Simulation summary

4H-SiC in P63mc, C on Si's site next to Cl on C's site, 4H polytype, charge 0, spin 1/2, on the hexagonal site of C and the quasi-cubic site of Si, about Cs symmetry, nucleus: Cl with 3 Si at 2.18 to 2.51 Å, part of the defect, 2.51 Å from the atom with the most spin by HSE06 (remark: the isotropic part lacks core polarization; in a test radical the isotropic part was over 25% off the all-electron value) -> ³⁵Cl A-tensor eigenvalue with the smallest absolute value 32.2 MHz, principal component of A(³⁵Cl) with the second-largest magnitude 32.2 MHz, largest-magnitude principal component of A(³⁵Cl) 40.2 MHz
monoclinic zirconia, pair made of a Ge-on-Zr substitution and a Cl-on-O substitution, charge 0, spin 1/2, on the O site with 3 Zr at a mean 2.09 Å, about C1 symmetry, nucleus: Cl with 1 Ge at 2.43 Å, 2 Zr at 2.44 to 2.53 Å and 2 O at 2.71 to 2.72 Å, part of the defect, 2.43 Å from the atom with the most spin by HSE06 (remark: this charge is never the stable one; the isotropic part lacks core polarization; in a test radical the isotropic part was over 25% off the all-electron value) -> ³⁵Cl A-tensor eigenvalue with the smallest absolute value 82.7 MHz, principal component of A(³⁵Cl) with the second-largest magnitude 83.3 MHz, largest-magnitude principal component of A(³⁵Cl) 122 MHz